Computed values

Calculations on the (100) facet of SnGeSi in Imm2, no. 44 (4.1 Å film, hydrogen-capped) with GGA-PBEsol yield an electron affinity (EA) of 3.1 eV.